Simulation summary

Compound; Symmetry; Case; Method; Remark; Average Fermi velocity [×10⁵ m/s]
YMoC2; Pnma; after r2SCAN structural relaxation, unit cell with b < a < c; r2SCAN+SOC; -; 4.31
CsCl-type LaZn; Pm-3m; r2SCAN structure; r2SCAN+SOC; the lattice has imaginary phonons at 295 K in one or more functionals; 5.54
Zr3Cu4Si4; Immm; structure optimized with r2SCAN, axes chosen so that c > b > a; r2SCAN; -; 4.44
SrAu2Ga2; P4/nmm; relaxed using the r2SCAN functional; PBEsol; -; 7.23
SrAu3Ge; P4/nmm; relaxed using the r2SCAN functional; LAK; -; 7.70
LaRh2Si2; I4/mmm; relaxed using the r2SCAN functional; r2SCAN; -; 5.39
Lu7Te; Cmcm; structure optimized with r2SCAN, axes chosen so that c > b > a; r2SCAN; a lower, magnetic state may exist; 2.36
ZrPdSb; Pnma; r2SCAN structure, axes b < a < c; r2SCAN+SOC; -; 3.48